CdAl2GeP4 (I-4)
functional: DFT-r2SCAN
calculated density: 3.52 g/cm^3
E_hull (compound itself excluded from the hull): 29 meV atom⁻¹
crystal binding energy relative to isolated atoms: 3.64 eV per atom

Ge2MoO7 (P21/c)
functional: PET-MAD, harmonic, on a structure that the potential relaxed and DFT didn't
MLIP-predicted lowest ω_opt(Γ) (< 0 if imaginary): 10 cm⁻¹
highest Γ-point phonon frequency without LO-TO splitting (machine-learning potential): 1002 cm⁻¹
minimum phonon frequency over cell-doubling q-points with a machine-learned interatomic potential (negative values denote imaginary frequencies): 4 cm⁻¹
frequency of the most unstable phonon mode with a machine-learned interatomic potential (negative, or 0 if all modes are stable): 0 cm⁻¹
maximum phonon frequency (machine-learning potential): 1002 cm⁻¹
mean phonon frequency ⟨ω⟩ (MLIP): 419 cm⁻¹

FeScAlCrTe6 (P2_1/m)
functional: r2SCAN+rVV10
V/N: 30 A^3/atom

RuV2O5 (P-1)
functional: r2SCAN+U
remark: the magnetic order is undecided
maximum atomic magnetic moment μ_max: 1.27 μB
magnetic polarization J: 0.28 T
abs(P(E_F)): 100 %

Zr8CoNi5Pd3Pb8 (R3m)
functional: DFT-PBEsol
V/N: 20 A^3/atom

Mo2SiO7 (P2)
functional: r2SCAN+rVV10
calculated density: 4.64 g/cm^3
E_hull (compound itself excluded from the hull): 49 meV atom⁻¹
crystal binding energy relative to isolated atoms: 6.04 eV per atom
density of states at the Fermi level: 0.23 per eV per atom

BiPt6O8 (Pm-3)
functional: DFT-r2SCAN
E_f: -0.6 eV per atom

TiIr2O6 (C2/m)
functional: DFT-r2SCAN
magnetization M: 0.0 μ_B/atom